First-principles data

MACE-MPA-0 (machine-learned potential) predicts that a neutral H interstitial defect (H_{i}) in β-silicon nitride in P63/m, #176 (28-atom host supercell, Si-rich regime) has a formation energy of 0.5 eV.